Simulation summary

r2SCAN on r2SCAN+rVV10 geometries predicts that a C atom (in a molecule with no bond to the surface; bonded to 3 H and C; one of 2 alike) of intact adsorbed Ru(EtCp)2 on amorphous HfO2 with 6.7 OH per nm² (coverage 0.84 per nm²) (remark: one small patch, and a learned potential made the glass) has a Bader charge of C (ground state) of 0.04 e, a Bader charge of C (with the core hole, counting its charge) of -1.10 e, an adsorbate's gain of Bader electrons with the core hole (which overstates the charge transfer) of 0.06 and a range of the initial-state C 1s shifts over the like atoms (highest less lowest) of 0.11 eV.